With r²SCAN+U, we obtain for rhombohedral MgNi$_4$O$_8$(0001) (space group R-3m, rhombohedral) an ionization energy of 3.96 eV.